Q: What does DFT-PBEsol give for Pb2SnTiO6 (P4mm)?
A: The lattice constant a is 3.992 Å, the unit-cell edge length c is 8.174 Å, the density ρ is 8.627 g/cm³ and the mean nearest-neighbor separation is 2.080 Å.